Calculated properties

crystal	symmetry	system	method	remark	result
monoclinic zirconium dioxide	P21/c	(C_O–C_O) defect complex, charge -1, spin 1/2, on the O site with 4 Zr at a mean 2.21 Å and the O site with 3 Zr at a mean 2.09 Å, about C1 symmetry, nucleus: Zr with 6 O at 2.08 to 2.29 Å and 1 C at 2.38 Å, 3.72 Å from the atom with the most spin	r²SCAN on HSE06 geometries	not checked against measurements; this charge is never the stable one	C_Q(⁹¹Zr) -33.1 MHz
HfZrO4 (HZO)	Pc	(Y_Zr–Al_Hf) defect complex, polar orthorhombic phase, Hf and Zr in alternate (001) planes, charge -1, spin 1/2, about C1 symmetry, nucleus: Zr with 7 O at 2.00 to 2.31 Å, 3.2 Å from the atom with the most spin	PBEsol on HSE06 geometries	this charge is never the stable one	C_Q(⁹¹Zr) 45.4 MHz; Voronoi spin population of the atom -0.003 electrons